First-principles data

p(2×2) asymmetric-dimer reconstruction of clean Ge(100), surface Ge atom (bonded to 3 Ge, and to Si of the adsorbate; 0.3 Å below the adsorbate-free surface's top heavy atom; one of 3 alike) beside the adsorbed product of the step SiCl3* → SiCl2* + Cl* (earlier: Si2Cl6 dissociates at its bond to SiCl3; SiCl3 = trichlorosilyl), coverage 0.78 per nm² / r2SCAN ΔSCF on r2SCAN+rVV10 geometries (remark: its lab check passed, but had no case like this; a 3p hole stands in for the 3d one; the product may have lower forms) / Ge 3d5/2 core-level binding energy (CLBE, from the surface's pre-adsorption vacuum level, aligned to one measured peak): 33.76 eV / Ge 3d5/2 binding energy shift relative to the substrate peak: -0.04 eV / initial-state Ge 3d5/2 chemical shift referenced to the substrate signal: -0.04 eV / relaxation contribution to the Ge 3d5/2 chemical shift with respect to the substrate peak: 0.00 eV
Si₀.₅Ge₀.₅(100) with Si–OH and Ge–H on every dimer, alternating sides along the dimer row, surface Ge atom (bonded to H, Si and Ge, and to C of the adsorbate; 1.4 Å below the adsorbate-free surface's top heavy atom) beside reacted hexafluoroacetylacetone (enol) (inserted into a surface Ge-Si bond), coverage 0.82 per nm² / HSE06 ΔSCF on r2SCAN+rVV10 geometries (remark: its lab check passed, but had no case like this; one random arrangement of the alloy; a 3p hole stands in for the 3d one; other products may be lower) / Ge 3d5/2 core-level binding energy (CLBE, from the surface's pre-adsorption vacuum level, aligned to one measured peak): 34.13 eV / Ge 3d5/2 binding energy shift relative to the substrate peak: 0.70 eV